DFT results

α-Al2O3 in R-3c, interstitial Li, charge +1 by hybrid DFT (HSE06) → on-site force constant of Li along the softest direction 5.6 eV/Å², intermediate principal value of the onsite force-constant tensor Φii of the lithium atom 5.6 eV/Å², on-site force constant of Li along the stiffest direction 17.1 eV/Å²